First-principles data

one-shot HSE06 on r²SCAN+rVV10 orbitals and geometries gives a free-standing (010) slab of polar orthorhombic (Pca21) Hf₀.₅Zr₀.₅O₂ with 6 cation layers (polar axis c, Hf and Zr in alternate planes, 2×1 cell, bare, doped with 1 Si for Hf per 53 Å² cell, dopants in the middle layers) (remark: not checked against measurements) an E_sol (α-cristobalite in, m-HfO₂ out) of 1.084 eV per Si.